{"compound": "a-GaZnO (Ga:Zn = 1:2)", "system": "O atom (bonded to 4 Zn; 3.01 Å from the defect) at an O vacancy (charge +2; the missing O was bonded to 4 Zn; nearest metals Zn at 2.1 Å, Zn at 2.4 Å, Zn at 2.5 Å, Zn at 2.9 Å and Ga at 3.0 Å)", "method": "r²SCAN", "remark": "such values missed their lab check; a learned potential made the glass; includes a lasting rearrangement of the glass", "¹⁷O NMR quadrupolar coupling parameter C_Q [MHz]": 3.01, "η (EFG)": 0.83}
{"compound": "W in place of one Al atom 2.2 Å below the Al/Ir-terminated IrAl(110) surface", "method": "r²SCAN+rVV10 on rescaled rev-vdW-DF2 geometries", "remark": "the same calculation in rev-vdW-DF2 missed its lab check on pure metals", "W_Al defect formation energy with chemical potentials from solid W and solid Al [eV]": 2.53, "impurity segregation energy, E(this site) − E(same site type 4.4 Å deep) [eV]": -1.08}
{"compound": "one Xe atom on free-standing monolayer h-BN with a triangular nine-atom hole (six B and three N) whose 9 rim atoms each carry one H", "system": "at the transition state for permeation", "method": "r²SCAN+rVV10", "remark": "within the noise", "highest harmonic vibrational frequency of the guest (sheet fixed) [cm^-1]": 87, "harmonic frequency of the adsorbate's 2nd highest mode (frozen substrate) [cm^-1]": 79, "ν_imag along the path (sheet atoms frozen) [cm^-1]": 18}
{"compound": "C", "space_group": "Fd3̄m, #227", "system": "pulled along [100] under a steady isostatic pressure of 4 GPa, otherwise free to deform, stress and strain zeroed after pressurization", "method": "r²SCAN", "ΔV/V0 at 1% tensile strain [%]": 0.8, "ΔV/V0 at 2.5% tensile strain [%]": 2.0, "ΔV/V0 at 5% tensile strain [%]": 4.2, "ΔV/V0 at 7.5% tensile strain [%]": 6.5, "ΔV/V0 at 10% tensile strain [%]": 8.8, "ΔV/V0 at 12.5% tensile strain [%]": 11.3}
{"compound": "amorphous HfO₂ with 6.7 OH/nm²", "system": "dichlorobis(cyclopentadienyl)hafnium adsorbed on a full inhibitor layer of acetic acid (bound by AcOH + OH* → C2H3O2* + H2O; 6.7 per nm²), 1.19 nm² periodic slab, gas held at 10 Pa", "method": "transition-state theory on HSE06-D3(BJ)//r²SCAN+rVV10", "remark": "not checked against measurements; one patch of a glass that a learned potential made; with estimated vibrations", "log10 of the fractional coverage of physisorbed or chemisorbed intact molecules in equilibrium with the gas at 250 °C, not counting reactions": -5.2}
{"compound": "pristine ruthenium (0001) substrate", "system": "adsorbed product of the step Hf(NMe2)4 → Hf(NMe2)3* + NMe2*, surface coverage 0.99 nm⁻²", "method": "r²SCAN on r²SCAN+rVV10 geometries", "remark": "the product may have lower forms", "work function of the adsorbate-covered surface [eV]": 3.16}
{"compound": "wurtzite ZnO with 2.08% uncompensated vacancies on the oxygen sublattice", "system": "relaxed lattice, Zn₄₈O₄₇ simulation cell", "method": "HSE06 on r²SCAN+rVV10 geometries", "remark": "this method missed its lab check", "computed bandgap (counting any defect levels) [eV]": 2.5}
{"compound": "bare Mo(110)", "system": "F atom (bonded to 3 Mo of the surface; one of 2 alike) of reacted hexafluorobutadiene (split into C4F4 (on Mo) and 2 × F (on Mo)), coverage 0.89 per nm²", "method": "PBEsol ΔSCF on r²SCAN+rVV10 geometries", "remark": "not checked against measurements; other products may be lower", "shift in fluorine 1s binding energy, referred to the vacuum level by adding the adsorbate-free surface's work function, from that of C-bonded F lying 1.35 Å from its heavy neighbor in C₄F₆ vapor [eV]": -4.29}
{"compound": "CHF₃ on clean NiSi(010) (Pnma setting, b the shortest axis)", "system": "molecularly adsorbed at 0.89 per nm²", "method": "vdW-DF2", "remark": "not checked against measurements; the thin slab distorts; the surface is metastable, as it has a lower form", "E_ads (negative for stable adsorption) [eV]": -0.19}
{"compound": "gas-phase reaction CH3CH(CH3)NCH2 → CH3CHNCH2 + CH3", "method": "a collision-limit estimate on PBE0-D3(BJ) with Lindemann falloff", "remark": "not checked against measurements", "log10 of an upper bound on the rate constant in s⁻¹ at 300 °C, in 100 Pa of N₂": -7.7}
{"compound": "reaction ScCp2* + H* → Sc(Cp)* + CpH* on Al/Sc-terminated Al3Sc(111)", "method": "r²SCAN+rVV10//rev-vdW-DF2", "remark": "the same calculation in rev-vdW-DF2 missed its lab check; only an estimate, as no saddle converged", "E_act vs. separately adsorbed reactants [eV]": 1.40}
{"compound": "surface reaction C₂H₅_ads → CH₃CH_ads + H_ads on RhAl(110), Al/Rh termination", "method": "harmonic transition-state theory on RPBE//rev-vdW-DF2", "log10 of the rate constant of the forward reaction in s⁻¹ at 200 °C": 6.4, "log10 of the rate constant of the forward reaction in s⁻¹ at 300 °C": 7.4, "log10 of the rate constant of the forward reaction in s⁻¹ at 400 °C": 8.2, "log₁₀(k_−1/s⁻¹), reverse step, per site with θ = 1 for each reacting adsorbate, T = 300 °C": 9.2}
{"compound": "amorphous SiO₂ with 4.1 OH/nm²", "system": "reaction O-H* + Ru(EtCp)(dmpd) → O-Ru(EtCp)* + Hdmpd (Ru(EtCp)(dmpd) = (2,4-dimethylpentadienyl)(ethylcyclopentadienyl)ruthenium), supercell area of 1.45 nm²", "method": "optB88-vdW//r²SCAN+rVV10", "remark": "not checked against measurements; one patch of a glass that a learned potential made; the slab has a lower form", "energy of the adsorbed products relative to the separated reactants [eV]": -1.33, "E(separated products) − E(separated reactants) [eV]": 0.59, "energy of the separated products relative to the separated reactants, with surface annealing [eV]": 0.48, "byproduct desorption energy, E_des [eV]": 1.92}
{"compound": "amorphous In-Ga-Zn oxide (In:Ga:Zn = 3:1:1)", "system": "metal with a share of the trapped electrons at an O vacancy (charge 0)", "method": "r²SCAN ΔSCF", "remark": "not checked against measurements; a learned potential made the glass; some sites may ionize in a larger cell; some sites include a lasting rearrangement of the glass", "mean In 3d core-level binding-energy shift over 20 In sites (relative to the In mean in the defect-free film) [eV]": -0.28, "In 3d BE shift vs. the defect-free film's In mean (lowest of 20 In sites) [eV]": -0.79, "maximum ΔEB(In 3d) over 20 In-occupied sites, referenced to the mean for In in the defect-free film [eV]": 0.07, "site-to-site variation (1σ) in the In 3d core-level shift across the 20 sites where the atom in question is In [eV]": 0.24, "In 3d XPS binding-energy shift from the element's average in the defect-free film (mean over the 15 sites 4-fold coordinated by O) [eV]": -0.27, "In 3d XPS binding-energy shift from the element's average in the defect-free film (mean over the 3 sites 5-fold coordinated by O) [eV]": -0.47}
{"compound": "wurtzite GaN", "system": "point defect Mn_Ga, charge 0, spin 2, about C3v symmetry, nucleus: Ga with 4 N at 1.93 to 1.96 Å, 3.19 Å from the atom with the most spin, mean of 6 alike", "method": "DD-PBE0 on HSE06 geometries", "remark": "the sign means little, as η is near 1", "⁶⁹Ga quadrupolar coupling constant CQ [MHz]": 4.38}
{"compound": "TiN(100) slab, N/Ti-terminated, with adsorbed atomic Cl", "method": "RPBE//rev-vdW-DF2", "remark": "the same calculation in rev-vdW-DF2 missed its lab check on binding energies", "ΔG_ads (harmonic approximation, 200 °C, 10 Pa) [eV]": -2.64, "ΔG_ads (harmonic approximation, 300 °C, 10 Pa) [eV]": -2.44, "ΔG_ads (harmonic approximation, 400 °C, 10 Pa) [eV]": -2.24}
{"compound": "Al–Os pair (neutral atoms, isolated)", "system": "lowest-energy state found, zero impact parameter, as a function of c.m. collision energy", "method": "scalar-relativistic MP2", "remark": "not checked against measurements; lacks spin-orbit coupling, which matters here", "r_min at 1 eV [Å]": 1.775, "r_min at 3 eV [Å]": 1.691, "r_min at 10 eV [Å]": 1.520, "r_min at 30 eV [Å]": 1.293, "r_min at 100 eV [Å]": 1.026}
{"compound": "gaseous AlCl2(OtBu)", "system": "name: (tert-butoxo)dichloroaluminium", "method": "binary-encounter-Bethe (BEB) theory on Hartree-Fock orbitals with an ωB97M-V threshold", "remark": "not checked against measurements", "electron-impact ionisation rate coefficient for Maxwellian electrons at kT = 2 eV [m³/s]": 2.7e-16, "electron-impact ionisation rate coefficient for Maxwellian electrons at kT = 3 eV [m³/s]": 2.8e-15, "electron-impact ionisation rate coefficient for Maxwellian electrons at kT = 5 eV [m³/s]": 2.2e-14, "electron-impact ionisation rate coefficient for Maxwellian electrons at kT = 10 eV [m³/s]": 1.3e-13}
{"compound": "WHCl5 adsorbed on W(110)", "method": "r²SCAN+rVV10//rev-vdW-DF2", "remark": "the same calculation in rev-vdW-DF2 missed its lab check; a pose with a barely broken bond is lower; some starts fell apart, so it may be short-lived", "formation energy, ΔE_form, using solid W, HCl gas and H₂ gas as references [eV]": -6.52}
{"compound": "second TS of Si-N bond scission by the HF₂⁻ ion in aqueous solution (Si(NH₂)(OH)₂-NHSiH₃ cluster model of silicon nitride)", "system": "3 further explicit waters, etchant at 1 mol/L, associative path; at this point: H transfer", "method": "B3LYP-D4/C-PCM", "Si-N bond distance (bond to the leaving group) [Å]": 1.898, "magnitude of the imaginary vibrational frequency [cm^-1]": 835}
{"compound": "amorphous oxide with a metal composition of In:Ga:Zn = 1:1:2", "system": "Zn atom (bonded to 4 O; 2.59 Å from the defect) (the higher in coupling of 2 such) at interstitial H (charge -1; as a hydroxyl; nearest metals Zn at 2.6 Å, Zn at 2.6 Å, Ga at 2.6 Å, Ga at 2.6 Å and In at 2.9 Å)", "method": "LAK on r²SCAN geometries", "remark": "such values missed their lab check; a learned potential made the glass; metals trap two of the electrons, and in HSE06 such forms are almost never as stable as charge +1; includes a lasting rearrangement of the glass", "⁶⁷Zn quadrupole coupling constant (C_Q) [MHz]": 22.1}
{"compound": "wurtzite GaN with Li on 4.17% of the cation sites and Ti on 8.33% of the cation sites", "system": "stress-free, one quasi-random Ga42Ti4Li2N48 cell, single domain", "method": "PBEsol", "remark": "not checked against measurements", "elastic constant C11 [GPa]": 311, "elastic constant C12 [GPa]": 123, "elastic constant C13 [GPa]": 98, "elastic constant C33 [GPa]": 334, "elastic constant C44 [GPa]": 82}
{"compound": "(111)-oriented SrTiO₃/SrZrO₃ perovskite superlattice", "system": "P21/c phase, 1/3 cation-layer periodicity, no external stress", "method": "r²SCAN+rVV10", "remark": "not checked against measurements", "O contribution to the valence band maximum": 0.96, "Ti character of the CBM": 0.70, "Zr character of the CBM": 0.20, "O character of the CBM": 0.06}
{"compound": "gas-phase dissociative ionization e⁻ + (SiMe2O)3 → C5H15O3Si3 (SMILES C[Si]1O[Si](C)(C)O[Si](C)(C)O1) + CH3⁺ + 2 e⁻", "system": "parent molecule: hexamethylcyclotrisiloxane", "method": "ωB97M-V//ωB97X-D3(BJ)", "remark": "not checked against measurements", "0 K thermochemical threshold energy [eV]": 13.91}